Simulation summary

When monoclinic Au2MnF8 in P21/c, No. 14 is calculated with r2SCAN+U, the dE_g/dP is -64.0 meV/GPa, the computed hydrostatic deformation potential of the gap (dE_g/dlnV) is 1.38 eV, the computed a_V (lowest direct gap) is 1.40 eV, the volume dependence of the magnetic moment, ∂ln m/∂ln V is 0.01 and the bulk modulus of elasticity is 21.5 GPa.